Simulation summary

HSE06 hybrid DFT run on amorphous Si60Al40 oxide (remark: a learned potential made the glass) finished: theoretical band gap (tail states included) = 5.74 eV
HSE06 hybrid DFT run on amorphous Al18.9Si8.3La7.5Ti3O62.3 (remark: a learned potential made the glass) finished: theoretical band gap (tail states included) = 4.54 eV
HSE06 hybrid DFT run on amorphous Si69Ta31 oxynitride with 14% N (remark: a learned potential made the glass) finished: theoretical band gap (tail states included) = 3.84 eV
HSE06 hybrid DFT run on amorphous Si39Y30Mg19Ta12 oxynitride with 20% N (remark: a learned potential made the glass) finished: theoretical band gap (tail states included) = 4.17 eV
r2SCAN meta-GGA run on amorphous Si82Al18 oxynitride with 38% N (remark: a learned potential made the glass) finished: theoretical band gap (tail states included) = 3.86 eV
HSE06 hybrid DFT run on amorphous Si17.6Y11.2Mg8Al3.2O49.7N10.2 (remark: a learned potential made the glass) finished: theoretical band gap (tail states included) = 4.60 eV
HSE06 hybrid DFT run on amorphous Si24.7Ta7.4O67.9 (remark: a learned potential made the glass) finished: theoretical band gap (tail states included) = 5.43 eV
HSE06 hybrid DFT run on amorphous Al48Sc29Si23 oxide (remark: a learned potential made the glass) finished: theoretical band gap (tail states included) = 5.69 eV
HSE06 hybrid DFT run on amorphous Si20.1Ta11.3O68.6 (remark: a learned potential made the glass) finished: theoretical band gap (tail states included) = 5.26 eV
HSE06 hybrid DFT run on amorphous silicon dioxide (remark: a learned potential made the glass) finished: theoretical band gap (tail states included) = 7.14 eV
HSE06 hybrid DFT run on amorphous Sr50Al28Si22 oxide (remark: a learned potential made the glass) finished: theoretical band gap (tail states included) = 4.84 eV
HSE06 hybrid DFT run on amorphous Mg20Si20O60 (remark: a learned potential made the glass) finished: theoretical band gap (tail states included) = 5.42 eV